Calculations on a free-standing 2D crystal of InGaSSe in P3m1 (4 layers thick) with PBE+D3(BJ) yield an effective mass of electrons of 0.17 mₑ.

With optB88-vdW, we obtain for a free-standing 2D crystal of InGaSe2 in P6_3mc (3 layers thick) an effective mass of electrons of 0.14 mₑ.

Calculations on Al4PAs3 in Pm with DFT (PBEsol) (remark: doubtful) yield an effective mass of electrons of 0.30 mₑ.

Calculations on B8As4Bi3Sb in I-4m2 with DFT (PBE) yield an effective mass of electrons of 0.29 mₑ.

With revPBE+D3, we obtain for CsRbCd2F6 in Fm-3m an effective mass of electrons of 0.41 mₑ.

Calculations on ScInAl4N6 in Cm with DFT (LDA) yield an effective mass of electrons of 0.31 mₑ.

Calculations on a sheet of Sn3ZnO4 in Pmm2 (1 layer) with PBE+D3(BJ) yield an effective mass of electrons of 0.78 mₑ.

Calculations on Ba4Y2ScInSe10 in Cm with DFT (PBEsol) yield an effective mass of electrons of 0.45 mₑ.

With r2SCAN+D4, we obtain for In3AlO6 in Cm an effective mass of electrons of 0.23 mₑ.

With DFT (PBE), we obtain for a free-standing 2D crystal of tungsten disulfide (WS2) in P6_3/mmc (layer count 1) an effective mass of electrons of 0.32 mₑ.

Calculations on LaSi2NbO8 in I-4m2 with optB88-vdW (remark: doubtful) yield an effective mass of electrons of 3.16 mₑ.

With DFT (PBEsol), we obtain for defect chalcopyrite zinc gallium selenide in I-4 an effective mass of electrons of 0.13 mₑ.

Calculations on WMoO6 in Pm with DFT (PBE) (remark: doubtful) yield an effective mass of electrons of 0.75 mₑ.

With DFT (PBEsol), we obtain for NaAg3Ge2S6 in P1 an effective mass of electrons of 0.19 mₑ.

With DFT (PBEsol), we obtain for ScIn3Ga2N6 in Cm an effective mass of electrons of 0.13 mₑ.

With DFT (PBE), we obtain for HfTi2Si3C6 in Cm (remark: doubtful) an effective mass of electrons of 0.82 mₑ.

With DFT (PBEsol), we obtain for YScTa2O8 in P2 (remark: doubtful) an effective mass of electrons of 1.74 mₑ.

Calculations on AlInP2 in P-4m2 with DFT (LDA) yield an effective mass of electrons of 0.34 mₑ.

With PBE+D3(BJ), we obtain for a sheet of H2CdO2 in P-3m1 (3 layers) an effective mass of electrons of 0.31 mₑ.

With DFT (r2SCAN), we obtain for Al3As2PO12 in C2 an effective mass of electrons of 0.63 mₑ.

Calculations on InGaAlAs3 in Imm2 with PBEsol+SOC yield an effective mass of electrons of 0.03 mₑ.

With PBE+D3(BJ), we obtain for a free-standing 2D crystal of beta-gallium(II) sulfide (2 layers thick) an effective mass of electrons of 0.52 mₑ.

With DFT (LDA), we obtain for tellurobismuthite (bismuth telluride) an effective mass of electrons of 0.09 mₑ. In experiments on it, the electron mass is 0.58 m_e (tetradymite, density-of-states).

Calculations on In3GaSc2N6 in Cm with AM05 yield an effective mass of electrons of 0.19 mₑ.